Calculated properties

When KBa4(BO3)3 (Ama2) is calculated with DFT (r2SCAN), the average Bader volume of K is 20.5 Å³, the average Bader volume of Ba is 23.0 Å³, the average Bader volume of B is 1.8 Å³ and the average Bader volume of O is 16.6 Å³.
When TiGa2 (Cmmm) is calculated with DFT (r2SCAN), the average Bader volume of Ti is 11.4 Å³ and the average Bader volume of Ga is 17.5 Å³.
We ran r2SCAN+U on CsNa2NpI8 (#10) and found that its average Bader volume of Cs is 41.4 Å³, its average Bader volume of Na is 11.3 Å³, its average Bader volume of Np is 21.3 Å³ and its average Bader volume of I is 53.9 Å³.
When VWMn2 (#123) is calculated with DFT (r2SCAN), the average Bader volume of V is 11.1 Å³, the average Bader volume of W is 16.9 Å³ and the average Bader volume of Mn is 12.8 Å³.
We ran DFT (r2SCAN) on WNi4Pt4 (#139) and found that its average Bader volume of W is 12.4 Å³, its average Bader volume of Ni is 10.9 Å³ and its average Bader volume of Pt is 16.1 Å³.
We ran DFT (r2SCAN) on ThPb (I41/amd) and found that its average Bader volume of Th is 28.0 Å³ and its average Bader volume of Pb is 33.6 Å³.
We ran DFT (r2SCAN) on Y2Cu2Sn3 (#63) and found that its average Bader volume of Y is 17.1 Å³, its average Bader volume of Cu is 16.1 Å³ and its average Bader volume of Sn is 29.1 Å³.
When CuFeCr4Se8 (#216) is calculated with DFT (r2SCAN), the average Bader volume of Cu is 15.3 Å³, the average Bader volume of Fe is 13.9 Å³, the average Bader volume of Cr is 10.6 Å³ and the average Bader volume of Se is 26.7 Å³.
When Fe2Rh4InAl (#123) is calculated with DFT (r2SCAN), the average Bader volume of Fe is 10.6 Å³, the average Bader volume of Rh is 18.1 Å³, the average Bader volume of In is 14.2 Å³ and the average Bader volume of Al is 5.5 Å³.
We ran r2SCAN+rVV10 on Cs2SrInSb2 (#72) and found that its average Bader volume of Cs is 44.4 Å³, its average Bader volume of Sr is 22.6 Å³, its average Bader volume of In is 30.0 Å³ and its average Bader volume of Sb is 56.0 Å³.
When Ga6Al5 (#12) is calculated with DFT (r2SCAN), the average Bader volume of Ga is 20.7 Å³ and the average Bader volume of Al is 13.7 Å³.
When CrFeRh (I4mm) is calculated with DFT (r2SCAN), the average Bader volume of Cr is 10.8 Å³, the average Bader volume of Fe is 11.8 Å³ and the average Bader volume of Rh is 17.6 Å³.